compound; case; functional; remark; result
bare Co(0001); "band of the symmetric Co-N stretch of NH bonded to C and two Co (mixed with the motion of the slab's own bonds; one mode per cell) at the reacting site after the step aniline → NHPh* + H* (aniline dissociates at a bond to H), 0.8 nm² cell"; r2SCAN+rVV10; the product may have lower forms; "d_avg of the bonds involved in the stretching mode 2.109 Å; Cartesian spring constant between the bonded atoms along the internuclear axis 3.3 eV/Å²; contribution of the assigned motion to the band 39 %"
a-SiO2 surface at a coverage of 4.1 OH/nm²; "band of the O-C stretch of CH3 bonded to O (mixed with the Si-O stretch of O bonded to C and Si; the higher in wavenumber of 2 such; one mode per cell) at the reacting site after the step O-H* + SiPh(OMe)3 → O-SiPh(OMe)2* + MeOH, lateral cell size 1.5 nm²"; r2SCAN+rVV10; "one small patch, and a learned potential made the glass; the product may have lower forms"; "d_avg of the bonds involved in the stretching mode 1.426 Å; Cartesian spring constant between the bonded atoms along the internuclear axis 20.6 eV/Å²; contribution of the assigned motion to the band 69 %"
clean Ir(111); "band of the symmetric C-H stretch of CH2 bonded to C and Ir (mixed with the antisymmetric C-H stretch of CH3 bonded to C; one mode per cell) at the reacting site after the step ZnEt2 → ZnEt* + Et*, lateral cell size 1.0 nm²"; rev-vdW-DF2; the product may have lower forms; d_avg of the bonds involved in the stretching mode 1.103 Å
a-InGaZnO4 surface at a coverage of 6.9 OH/nm²; band of the O-H stretch of OH bonded to Ga (one mode per cell) at the reacting site before the step O-H* + O-SiH2(NEt2)* → (O)2SiH2* + HNEt2 (earlier: SiH2(NEt2)2 binds at O-H and loses NEt2 as HNEt2), lateral cell size 1.2 nm²; DFT (PBEsol); one small patch, and a learned potential made the glass; d_avg of the bonds involved in the stretching mode 0.973 Å
pristine (0001) facet of alpha-Al2O3; "band of the antisymmetric C-H stretch of CH3 bonded to N (the lower in wavenumber of 2 such; 2 modes per cell) at the reacting site after the step SiMe2(NMe2)2 → SiMe2(NMe2)* + NMe2*, lateral cell size 1.4 nm²"; DFT (PBEsol); "other bonds also changed, which the equation doesn't show; the product may have lower forms"; d_avg of the bonds involved in the stretching mode 1.104 Å
amorphous Si3N4 with 4.3 NH2 and 4.3 NH per nm²; band of the antisymmetric C-H stretch of CH3 bonded to Si (6 modes per cell) at the reacting site after the step N-H* + SiMe3(NMe2) → N-SiMe3* + HNMe2, 1.2 nm² cell; r2SCAN+rVV10; "one small patch, and a learned potential made the glass; the product may have lower forms"; "d_avg of the bonds involved in the stretching mode 1.095 Å; Cartesian spring constant between the bonded atoms along the internuclear axis 29.9 eV/Å²"
hydroxylated (111) facet of bixbyite-structured Y2O3 with 3.1 bridged OH groups/nm²; "band of the Mo-Cl stretch of Cl bonded to Mo (mixed with the skeletal bend at Mo bonded to Cl and three O; one mode per cell) at the reacting site after the step O-H* + MoO2Cl2 → O-MoO2Cl* + HCl, lateral cell size 1.9 nm²"; rev-vdW-DF2; the product may have lower forms; d_avg of the bonds involved in the stretching mode 2.274 Å
clean W(110); band of the symmetric N-C stretch of CH3 bonded to N (one mode per cell) at the reacting site after the step SiMe3(NMe2) → SiMe3* + NMe2*, lateral cell size 1.1 nm²; DFT (PBEsol); the product may have lower forms; d_avg of the bonds involved in the stretching mode 1.467 Å
hydroxylated m-HfO2(-111) surface (OH coverage: 2.3 nm⁻² terminal, 2.3 nm⁻² bridging); "band of the O-H stretch of hydrogen-bonded OH bonded to two Hf (the higher in wavenumber of 2 such; one mode per cell) at the reacting site after the step O-H* + SiCl4 → O-SiCl3* + HCl, lateral cell size 1.3 nm²"; rev-vdW-DF2; the product may have lower forms; d_avg of the bonds involved in the stretching mode 0.995 Å
hydroxylated (001) surface of monoclinic ZrO2 with 7.5 bridging OH groups per nm²; band of the O-H stretch of OH bonded to two Zr (one mode per cell) at the reacting site after the step O-H* + HfCl4 → O-HfCl3* + HCl, lateral cell size 1.1 nm²; rev-vdW-DF2; the product may have lower forms; d_avg of the bonds involved in the stretching mode 0.972 Å
bare Ru(0001); "band of the symmetric Ru-C stretch of CH2 bonded to C and three Ru (mixed with the skeletal bend at Ru bonded to C and 9 Ru; one mode per cell) at the reacting site after the step ZnEt2 → ZnEt* + Et*, 1.0 nm² cell"; rev-vdW-DF2; the product may have lower forms; d_avg of the bonds involved in the stretching mode 2.210 Å
silicon (001) (clean, 2x1 reconstruction); band of the antisymmetric B-H stretch of BH2 bonded to C and Si (one mode per cell) at the reacting site after the step BH3(g) → BH2* + H* (at the two atoms of one dimer (bare Si and bare C)), lateral cell size 2.4 nm²; r2SCAN+rVV10; the product may have lower forms; "d_avg of the bonds involved in the stretching mode 1.198 Å; Cartesian spring constant between the bonded atoms along the internuclear axis 21.0 eV/Å²"